Formula	Space group	System	Method	Result
infinite-layer SrCuO₂	-	+2.25% uniaxial deformation along [100]	PBEsol+DMFT	maximum long-time d-shell magnetic moment in the paramagnetic phase 0.147 μB; largest instantaneous d-shell magnetic moment 0.742 μB; quasiparticle mass enhancement 1.533
VTe2	P-6m2	+2% biaxial strain in the (0001) plane, other dimensions held	PBEsol+DMFT	maximum long-time d-shell magnetic moment in the paramagnetic phase 0.850 μB; largest instantaneous d-shell magnetic moment 2.025 μB; quasiparticle mass enhancement 1.882
Mn2CoAl	F-43m	+4.5% shear strain between [110] and [001]	PBEsol+DMFT	maximum long-time d-shell magnetic moment in the paramagnetic phase 3.155 μB; largest instantaneous d-shell magnetic moment 3.412 μB
SrPdMnSiGe	C2	-	PBEsol+DMFT	maximum long-time d-shell magnetic moment in the paramagnetic phase 2.761 μB; largest instantaneous d-shell magnetic moment 3.126 μB